First-principles data

Calculations on a sheet of InSe₂ (C2/m, #12) (3 layers thick) with rVV10 yield an electron affinity of 5.60 eV.

Calculations on a (100) film of K2NaScF6 (about 12 Å thick, with H for the outermost F) with HISS yield an electron affinity of 1.15 eV.

Calculations on a (100)-oriented BaMgBiH surface (P4/nmm, #129) (9.4 Å thick) with MS-B86bl yield an electron affinity of 2.02 eV.

With r2SCAN meta-GGA, we obtain for the (010) surface of CaHOAt (C2/m) (10.4 Å film) an electron affinity of 1.98 eV.

With vdW-DF2, we obtain for a sheet of HfTeSe₄ (P2/m, #10) (4 layers thick) an electron affinity of 4.98 eV.

With DFT (PBEsol), we obtain for the (11-20) surface of In4P3As (R3m) (4.2 Å film) an electron affinity of 3.66 eV.

With r2SCAN meta-GGA, we obtain for a (010)-oriented Sr₃SSe₂ surface (Immm, #71) (6.1 Å thick) an electron affinity of 1.73 eV.

Calculations on a (112̄0)-oriented PbCdSnS₃ surface (P3m1, #156) (4.0 Å thick) with MS0 yield an electron affinity of 3.07 eV.